We ran SevenNet-l3i5 (machine-learned potential) on hexagonal intermetallic VRu$_7$ (P-6m2) and found that its lowest optical phonon at the zone centre (negative if imaginary) is -47.23 cm⁻¹.
We ran PET-OMat-S (machine-learned potential) on USi2 (P6/mmm) (remark: doubtful: it relaxed to a cell whose proportions differ from the given one's by over 8%) and found that its lowest optical phonon at the zone centre (negative if imaginary) is 216.1 cm⁻¹.
We ran Stillinger-Weber (force field) on Cd4Zn2S3Te3 (P3m1) and found that its lowest optical phonon at the zone centre (negative if imaginary) is 33.51 cm⁻¹.
When tetragonal intermetallic VMnAl$_2$ (P4/mmm) is calculated with SevenNet-0 (machine-learned potential), the lowest optical phonon at the zone centre (negative if imaginary) is 130.0 cm⁻¹.